DFT results

Formula	Case	Method	Remark	Result
TaBr5 adsorbed on Al-terminated Al3Ta(110) precovered with 17.9 Ta per nm²	1.4 nm² cell	rev-vdW-DF2	an adsorbed state may be short-lived; it may split as it lands	adsorbate net charge from Bader charge analysis -1.71 e; work function change upon adsorption, ΔΦ 0.57 eV; highest harmonic vibrational frequency of the adsorbate 185 cm^-1
SiHCl3 adsorbate on a bare β-Si3N4(0001) slab	non-dissociative adsorption, θ = 0.67 nm⁻²	r2SCAN+rVV10	the surface is metastable, as it has a lower form; at best metastable, as a reacted form is lower in r2SCAN+rVV10	Q_Bader(adsorbate), net 0.00 e; adsorption-induced vacuum level shift -0.68 eV
WF6 adsorbed on chlorinated α-Al2O3(0001), with 5.1 terminal Cl and 5.1 bridging OH per nm²	coverage 0.73 per nm², intact	r2SCAN+rVV10	at best metastable, as a reacted form is lower in r2SCAN+rVV10	Q_Bader(adsorbate), net -0.04 e; adsorption-induced vacuum level shift -0.28 eV
Ir(CH2CHCH2)(CO)3 adsorbed on Ir(211) precovered with 7.7 O per nm²	1.82 nm² cell	rev-vdW-DF2	an adsorbed state may be short-lived; it may split as it lands	adsorbate net charge from Bader charge analysis 0.07 e; work function change upon adsorption, ΔΦ -0.56 eV; highest harmonic vibrational frequency of the adsorbate 3125 cm^-1
NbCl5 on Si-terminated NbSi2(10-12) with a preadsorbed CH3 density of 6.5 × 10¹⁴ cm⁻²	surface cell area 1.53 nm²	rev-vdW-DF2	the surface itself rearranges; includes a transfer of charge that depends on the cell, and is probably overstated; may include a further rebuilding of the surface	adsorbate net charge from Bader charge analysis -0.51 e; work function change upon adsorption, ΔΦ 1.10 eV; highest harmonic vibrational frequency of the adsorbate 425 cm^-1
SiH3 on Si-terminated tetragonal MoSi2(112) with 6.5 preadsorbed I atoms per nm²	surface cell area 1.24 nm²	rev-vdW-DF2	the surface itself rearranges; the layer has a lower arrangement that the search missed	adsorbate net charge from Bader charge analysis -0.28 e; work function change upon adsorption, ΔΦ -0.09 eV; highest harmonic vibrational frequency of the adsorbate 2210 cm^-1
N(CH3)2* on Co/Si-terminated CoSi2(110)	-	rev-vdW-DF2	-	adsorbate net charge from Bader charge analysis -0.77 e; change in work function due to adsorption of one adsorbate per 1.21 nm² -0.67 eV; highest harmonic vibrational frequency of the adsorbate 3038 cm^-1
Zr(CH3O)(MeCp)(CH3) adsorbed on Al-terminated D023-ZrAl3(110)	-	rev-vdW-DF2	-	adsorbate net charge from Bader charge analysis -0.46 e; change in work function due to adsorption of one adsorbate per 2.45 nm² -0.44 eV; highest harmonic vibrational frequency of the adsorbate 3145 cm^-1
Cl2 on hydroxylated m-HfO2(-111) (2.3 terminal OH, 2.3 bridging OH, 2.3 H2O per nm²)	non-dissociative adsorption, θ = 0.76 nm⁻²	r2SCAN+rVV10	-	Q_Bader(adsorbate), net -0.17 e; adsorption-induced vacuum level shift 0.17 eV
SiH3N(CH3)2/CoSi(100) adsorption system (Co/Si-terminated, precovered with 13.7 Si atoms nm⁻²)	surface cell area 1.17 nm²	rev-vdW-DF2	-	adsorbate net charge from Bader charge analysis -0.04 e; work function change upon adsorption, ΔΦ -1.31 eV; highest harmonic vibrational frequency of the adsorbate 3023 cm^-1
HCl adsorbed on Si-terminated tetragonal WSi2(112) precovered with 7.2 O per nm²	1.24 nm² cell	rev-vdW-DF2	the surface itself rearranges; the layer rearranges into a lower form than its reference; the layer has a lower arrangement that the search missed; the search may have missed a lower arrangement of the layer; may include a further rebuilding of the surface	adsorbate net charge from Bader charge analysis -0.05 e; work function change upon adsorption, ΔΦ 0.19 eV; highest harmonic vibrational frequency of the adsorbate 2591 cm^-1
Ru(dmpd)2 adsorbed on Ru(10-15) precovered with 5.9 NH per nm²	1.69 nm² cell, dmpd: 2,4-dimethylpentadienyl	rev-vdW-DF2	the layer rearranges into a higher form than its reference, and a lower one may exist; the search may have missed a lower arrangement of the layer	adsorbate net charge from Bader charge analysis -0.81 e; work function change upon adsorption, ΔΦ -0.39 eV; highest harmonic vibrational frequency of the adsorbate 3091 cm^-1
CH2 adsorbed on Mo(110) with a precoverage of 1.7 C6H6 nm⁻²	surface cell area 1.75 nm²	rev-vdW-DF2	-	adsorbate net charge from Bader charge analysis -0.84 e; work function change upon adsorption, ΔΦ -0.01 eV; highest harmonic vibrational frequency of the adsorbate 2931 cm^-1
AlH(CH3) on RuAl(100), Al-terminated, precovered with acac (2.5 nm⁻²)	1.61 nm² cell, acac: acetylacetonate	rev-vdW-DF2	-	adsorbate net charge from Bader charge analysis 0.50 e; work function change upon adsorption, ΔΦ -0.01 eV; highest harmonic vibrational frequency of the adsorbate 3035 cm^-1
SiHCl2 on Ru/Si-terminated RuSi(110) (CsCl type) with 12.3 O/nm² precoverage	surface cell area 0.97 nm²	rev-vdW-DF2	the surface itself rearranges; the layer rearranges into a lower form than its reference; the search may have missed a lower arrangement of the layer; may include a further rebuilding of the surface	adsorbate net charge from Bader charge analysis -0.04 e; work function change upon adsorption, ΔΦ 0.38 eV; highest harmonic vibrational frequency of the adsorbate 2147 cm^-1
RhCl3(ads) on (Al,Rh)-terminated RhAl(110) with H preadsorbed at 11.9 nm⁻²	surface cell area 1.01 nm²	rev-vdW-DF2	it may split as it lands	adsorbate net charge from Bader charge analysis -1.76 e; work function change upon adsorption, ΔΦ 0.43 eV; highest harmonic vibrational frequency of the adsorbate 298 cm^-1
TaCl5/wz-ZnO(10-10) (clean)	non-dissociative adsorption, θ = 0.75 nm⁻²	r2SCAN+rVV10	at best metastable, as a reacted form is lower in r2SCAN+rVV10; a bond of the surface opens	Q_Bader(adsorbate), net -0.17 e; adsorption-induced vacuum level shift 0.86 eV
atomic Cl adsorbed on Ni/Si-terminated NiSi(111) precovered with 0.6 iPr-dad per nm²	1.54 nm² cell, iPr-dad: 1,4-diisopropyl-1,4-diazabutadiene	rev-vdW-DF2	-	adsorbate net charge from Bader charge analysis -0.75 e; work function change upon adsorption, ΔΦ 0.13 eV; highest harmonic vibrational frequency of the adsorbate 301 cm^-1
atomic H adsorbed on Al/Sc-terminated Al3Sc(111) precovered with 8.6 Br per nm²	1.16 nm² cell	rev-vdW-DF2	-	adsorbate net charge from Bader charge analysis -0.81 e; work function change upon adsorption, ΔΦ 0.02 eV; highest harmonic vibrational frequency of the adsorbate 1272 cm^-1
octafluorocyclobutane adsorbed on GaN(0001), with OH on three in four of the top Ga atoms and H2O on the rest	non-dissociative adsorption, θ = 0.95 nm⁻²	r2SCAN+rVV10	the slab has an unscreened polarization field; the surface is metastable, as it has a lower form	Q_Bader(adsorbate), net -0.03 e; adsorption-induced vacuum level shift 0.00 eV
Hf(CH3O)(CH3)* on Hf/N-terminated HfN(100)	-	rev-vdW-DF2	-	adsorbate net charge from Bader charge analysis -0.28 e; change in work function due to adsorption of one adsorbate per 1.03 nm² -0.17 eV; highest harmonic vibrational frequency of the adsorbate 2995 cm^-1
SiCl2 adsorbed on H-terminated Si(111), with one H on each top Si atom	non-dissociative adsorption, θ = 0.87 nm⁻²	r2SCAN+rVV10	-	Q_Bader(adsorbate), net -0.04 e; adsorption-induced vacuum level shift 0.50 eV
CoCp2 adsorbed on a free monolayer of WSe2	coverage 0.66 per nm², intact	r2SCAN+rVV10	the gap nearly closes, so it's sensitive to the cell and method	Q_Bader(adsorbate), net 0.13 e; adsorption-induced vacuum level shift -0.58 eV; adsorbate magnetic moment, Hirshfeld spin analysis, magnitude 0.83 μ_B
SiI2N(CH3)2 adsorbate on the Si-terminated (021) surface of ZrSi2 (axis setting c < a < b)	-	rev-vdW-DF2	some starts fell apart, so it may be short-lived	adsorbate net charge from Bader charge analysis -0.71 e; change in work function due to adsorption of one adsorbate per 0.92 nm² -0.82 eV; highest harmonic vibrational frequency of the adsorbate 3018 cm^-1